| crystal | case | method | remark | ¹¹⁵In C_Q [MHz] |
|---|---|---|---|---|
| amorphous InGaZnO4 | In atom (bonded to 6 O at 2.10 to 2.40 Å), defect-free, quenched sample 5 | HSE06 on r2SCAN geometries | such values missed their lab check, which had only other elements; a learned potential made the glass | -245 |